Computed values

SCAN+rVV10 run on Nb2AuC in R-3m, neutral Nb interstitial, 28-atom cell, from the pure elements (remark: doubtful: it includes the strain energy of another functional's geometry) finished: defect formation energy = 1.55 eV
DFT-PBEsol run on Ag2TcI6 in R-3, rhombohedral, Re substitutional on Tc, site fraction 1/4 finished: DOS within ~0.4 eV of EF = 0.855 states/eV per atom, largest on-site spin moment = 0.001 Bohr magnetons
r2SCAN+rVV10 run on MnFeSi2 in P4/mmm, tetragonal, neutral Mn antisite on the Fe site, 32-site supercell finished: spin polarization near the Fermi level = -42.11 %, net spin magnetic moment per cell = 5.935 Bohr magnetons, largest on-site spin moment = 1.886 Bohr magnetons
MACE-MPA-0 (machine-learned potential) run on TaW5Mo in Fmm2 (remark: without LO-TO splitting) finished: maximum zone-center phonon frequency (no LO-TO splitting) = 220 cm^-1
vdW-DF-C09 run on Ag5Cu4 in R3, rhombohedral, Au substitutional on Ag (site 1 of 3), 20% Au-doped finished: DOS within ~0.4 eV of EF = 0.279 states/eV per atom
DFT-r2SCAN run on dolomite-type CaCoC2O6, neutral Ca antisite on the Co site, relative to the pure elements, supercell of 40 atoms finished: defect formation energy = -4.75 eV
DFT-HSE06 run on MgGa2Te4(101) surface in I-42m, tetragonal, 21.4 Å thick layer finished: calculated VBM–CBM gap = 1.62 eV
DFT-PBEsol run on TaTi3Mn8Al4 in Pm-3m, cubic finished: DOS within ~0.4 eV of EF = 0.734 states/eV per atom, spin polarization near the Fermi level = -75.75 %, largest on-site spin moment = 1.587 Bohr magnetons, MAE per atom (> 0 for easy axis) = 0.000 meV/atom, magnetocrystalline anisotropy energy density (positive for an easy axis) = 0.000 MJ/m³, orbital contribution to the magnetic moment of the most magnetic element = 0.023 Bohr magnetons
DFT-r2SCAN run on Fe2Mo in P63/mmc, hexagonal finished: magnetic moment = 1.79 μB per atom
SOGGA run on CrB-type manganese monoboride, Zr substitutional on Mn, site fraction 1/12 finished: DOS within ~0.4 eV of EF = 0.574 states/eV per atom, spin polarization near the Fermi level = 19.96 %, net spin magnetic moment per cell = 18.77 Bohr magnetons, largest on-site spin moment = 1.938 Bohr magnetons
r2SCAN+SOC run on HfIrCuAl in F-43m, (110) surface, 8.8 Å film finished: DOS within ~0.2 eV of EF = 0.548 states/eV per atom
DFT-r2SCAN run on La2PdZn in P21/m, Ga substituting for Zn, 1 in 8 finished: DOS within ~0.4 eV of EF = 0.912 states/eV per atom